First-principles data

antipolar orthorhombic (Pbca) ZrO2 with Ta on 12.5% of the cation sites and N on 6.25% of the anion sites, stress-free, one quasi-random Zr28Ta4O60N4 cell by HSE06 on r²SCAN+rVV10 geometries (remark: not checked against measurements) -> relative energy with respect to the ferroelectric Pca2_1 phase -1.7 meV per formula unit
stack of 3 MoSe2 monolayers arranged AbA, BcB, CaC from bottom to top, sites labeled bottom to top, uppercase for anions and lowercase for cations by rev-vdW-DF2 with spin-orbit coupling (remark: not checked against measurements) -> contribution of layer 2 from the bottom to the conduction band minimum 46 %, contribution of layer 3 from the bottom to the conduction band minimum 16 %
free-standing h-BN monolayer with one B vacancy and one Mo adatom, at 2% biaxial tensile strain, where the adatom comes to rest by r²SCAN+rVV10 (remark: this method missed its lab check) -> magnitude of z relative to the sheet midplane 1.16 Å
gas-phase conversion of MoCl4 to Mo(SiH3)Cl3 via silylation by SiH4 with release of HCl by CCSD(T)//ωB97X-D3(BJ) (remark: not checked against measurements) -> enthalpy change of the reaction at 298 K 72.1 kJ mol⁻¹
amorphous In-Ga-O with In:Ga = 1:2, O atom (bonded to 3 Ga; 3.48 Å from the defect) at interstitial H (charge -1; as a hydroxyl; nearest metals In at 2.6 Å, In at 2.7 Å, Ga at 2.9 Å, Ga at 3.0 Å and Ga at 3.2 Å) by LAK on r²SCAN geometries (remark: such values missed their lab check; a learned potential made the glass; metals trap two of the electrons, and in HSE06 such forms are almost never as stable as charge +1; includes a lasting rearrangement of the glass) -> nuclear quadrupole coupling constant C_Q of ¹⁷O 5.46 MHz
bixbyite indium(III) oxide (space group No. 206), Ca atom occupying an In lattice site, substitutional on Wyckoff letter d (multiplicity 24), surrounded by 6 oxygen atoms averaging 2.19 Å away by DD-RSH-CAM (remark: this charge state isn't settled) -> nearest-neighbor Ca-O distance (charge state +1) 2.23 Å, Ca off-site displacement, q = +1 0.18 Å, nearest-neighbor Ca-O distance (charge state -1) 2.25 Å, Ca off-site displacement, q = -1 0.02 Å
an adatom of Al on free-standing monolayer h-BN by dielectric-dependent range-separated hybrid r²SCAN -> stable charge state at midgap Fermi level 0.00 e, largest stable q (signed) 1 e, lowest thermodynamically stable charge state -1 e
reaction Ru(MeCp)2(g) + 12 HCOOH(g) → Ru(s) + 24 CO(g) + 19 H2(g) by rev-vdW-DF2 (remark: this method missed its lab check, putting depositions too far uphill) -> electronic energy of reaction 29.55 eV, ΔrG at 200 °C, pi = 1 bar for every gas 4.62 eV, ΔrG at 300 °C, pi = 1 bar for every gas 0.46 eV, ΔrG at 400 °C, pi = 1 bar for every gas -3.72 eV
amorphous Ta2O5 with 4.7×10¹⁴ OH/cm², MoO2Br2 adsorbed, 1.27 nm² surface unit cell by transition-state theory on rev-vdW-DF2//r²SCAN+rVV10 (remark: not checked against measurements; includes a surface proton's move; one patch of a glass that a learned potential made; the slab has a lower form) -> activation energy for molecular desorption from the Arrhenius equation at 250 °C 1.25 eV, base-10 logarithm of the rate constant for desorption of the intact molecule in s⁻¹ at 150 °C 3.6, base-10 logarithm of the rate constant for desorption of the intact molecule in s⁻¹ at 250 °C 6.5, base-10 logarithm of the rate constant for desorption of the intact molecule in s⁻¹ at 350 °C 8.4, base-10 logarithm of the rate constant for desorption of the intact molecule in s⁻¹ at 450 °C 9.8
monoclinic gallium(III) oxide, Ga vacancy defect, Ga site with O coordination number 4 and average bond distance 1.84 Å, supercell moment 1 μB for charge -2, 0 μB for charge -3, metastable atomic arrangement for charge -3 by HSE06 + one-dimensional multiphonon theory (remark: one charge is never the lowest (negative U); an unsure charge correction; such values missed their lab check badly, and real capture can be far faster) -> electron capture cross section by direct multiphonon emission at room temperature for the defect in charge state -2 1.5e-19 cm², electron capture cross section by direct multiphonon emission at 150 K for the defect in charge state -2 1.3e-20 cm², electron capture cross section by direct multiphonon emission at 450 K for the defect in charge state -2 5.2e-19 cm², Cn (300 K, direct multiphonon capture, defect charge q = -2 before capture) 3.4e-12 cm³/s, apparent activation energy for thermally activated electron capture, from σn(T) near 300 K, capture at charge -2 0.08 eV
pristine copper (111) substrate, surface Cu atom (bonded to H and 9 Cu, and to Si of the adsorbate; 0.1 Å above the adsorbate-free surface's top heavy atom; one of 2 alike) beside intact adsorbed SiH3Cl, adsorbed at a surface density of 1.14 × 10¹⁴ per cm² by r²SCAN+rVV10 (remark: at best metastable, as a reacted form is lower) -> Cu-H bond distance 1.61 Å, shortest Cu–Cu bond length 2.49 Å, maximum Cu–Cu bond length 2.60 Å, d(Cu–Si_ads) 2.30 Å
the gas-phase reaction BH3 → BH + H2 by CCSD(T)//ωB97M-V (remark: the same calculation in ωB97M-V missed its lab check on main-group barriers) -> activation enthalpy at 298 K (one step) 343.7 kJ mol⁻¹
[Ti(H3SiO4)(OH)3(H2O)2] (solvent: water), octahedral, singlet, ligand bound by 1 O, protonated at O ×3; ligand, in any protonation state: silicate by B3LYP-D4/C-PCM with 12 explicit outer waters -> average Ti–O bond distance to the ligand 1.862 Å, average Ti–O(hydroxide) bond length 1.864 Å, d_avg(Ti–OH₂) 2.417 Å, number of hydrogen bonds donated to outer-sphere water molecules 8, hydrogen-bond number NHB (donor: outer waters, acceptor: solute) 6
calcium-doped Hf0.5Zr0.5O2, antipolar orthorhombic phase (Pbca), 3.12% of cation sites doped, 1.56% of oxygen sites vacant as compensation, 0% biaxial strain relative to the polar phase's (001) plane, lowest-energy orientation for this phase, one Zr16Hf15CaO63 SQS cell by GGA-PBEsol (remark: not checked against measurements) -> smallest of the three pseudocubic lattice parameters 5.039 Å, middle pseudocubic lattice parameter 5.069 Å, largest of the three pseudocubic cell lengths 5.245 Å
amorphous SiO2 with a surface OH concentration of 4.1 × 10¹⁴ cm⁻², etch step (*O)3SiF + CF2(g) → (*O)2SiF-CF2-*O (CF2 inserting into the Si-O back bond), at a site with one Si that starts bonded to F at 1.56, O at 1.61, O at 1.62 and O at 1.63 Å, whose 1.61 Å bond breaks, 1.45 nm² cell by r²SCAN+rVV10 (remark: one patch of a glass that a learned potential made; one site of one small amorphous model; the surface is metastable, as it has a lower form) -> newly formed Si–C bond distance in the product state 1.89 Å, newly formed O–C bond distance in the product state 1.37 Å
elementary step Al(CH3)3F* + * → Al(CH3)2F* + CH3* on Al-terminated RuAl(100) by harmonic transition-state theory on RPBE//rev-vdW-DF2 (remark: the saddle has no imaginary mode on a rigid slab) -> log10 of the rate constant of the forward reaction in s⁻¹ at 200 °C 11.8, log10 of the rate constant of the forward reaction in s⁻¹ at 300 °C 11.9, log10 of the rate constant of the forward reaction in s⁻¹ at 400 °C 12.0, log10 of the reverse rate constant in s⁻¹ at 300 °C, per site at unit coverages 6.6